r²SCAN+D3(BJ)+SOC run on Ca₂In₂Bi₃ (100) surface (C2/m, no. 12), 8.1 Å thick film finished: density of states within about 0.2 eV of the Fermi level = 0.623 states/eV per atom
HSE06 run on Mg₂Sc₆N (111) surface (Fm3̄m, no. 225), 5.2 Å thick film finished: density of states within about 0.2 eV of the Fermi level = 0.951 states/eV per atom
r2SCAN run on Ca3Pt2Au (Cmmm), (100) surface, 4.9 Å film finished: density of states within about 0.2 eV of the Fermi level = 0.210 states/eV per atom
optB88-vdW run on Nb₈In (110) surface (I4/mmm, no. 139), 20.8 Å thick film finished: density of states within about 0.2 eV of the Fermi level = 1.132 states/eV per atom
PBEsol run on Mg₈Bi (I4/mmm, no. 139) finished: density of states within about 0.2 eV of the Fermi level = 0.407 states/eV per atom
rev-vdW-DF2 run on RhCoCuAl3 (Amm2), (010) surface, 10.4 Å film finished: density of states within about 0.2 eV of the Fermi level = 0.516 states/eV per atom
HSE06 run on Pt₃Zn₂ (0001) surface (R3̄m, no. 166), 10.6 Å thick film finished: density of states within about 0.2 eV of the Fermi level = 0.395 states/eV per atom
HSE06 run on VAu₃ (100) surface (P4/nmm, no. 129), 7.8 Å thick film finished: density of states within about 0.2 eV of the Fermi level = 0.390 states/eV per atom
r2SCAN run on TaNb4Ru5 (P4/m), (110) surface, 10.1 Å film finished: density of states within about 0.2 eV of the Fermi level = 0.725 states/eV per atom
LDA run on Zr2C (R-3m) finished: density of states within about 0.2 eV of the Fermi level = 0.544 states/eV per atom, mean Fermi velocity = 3.837 10⁵ m/s
PBEsol run on WAs (110) surface (I4₁md, no. 109), 4.7 Å thick film finished: density of states within about 0.2 eV of the Fermi level = 0.594 states/eV per atom
rev-vdW-DF2 run on NbRuCo, (11-20) film, about 8 Å thick, with Cu for the outermost Co finished: density of states within about 0.2 eV of the Fermi level = 0.866 states/eV per atom
PBEsol run on Hf2ZrN2 (R3m), (11-20) surface, 6.4 Å film finished: density of states within about 0.2 eV of the Fermi level = 0.805 states/eV per atom
HISS run on Ta3WRu2 (P4/mmm), (101) surface, 6.0 Å film finished: density of states within about 0.2 eV of the Fermi level = 0.871 states/eV per atom
HSE06 run on MgGa12 (Im-3), (001) surface, 7.7 Å film (remark: doubtful) finished: density of states within about 0.2 eV of the Fermi level = 0.309 states/eV per atom
HSE06 run on LaIr₂PdAl₄ (101̄0) surface (R3̄m, no. 166), 4.9 Å thick film (remark: doubtful) finished: density of states within about 0.2 eV of the Fermi level = 0.356 states/eV per atom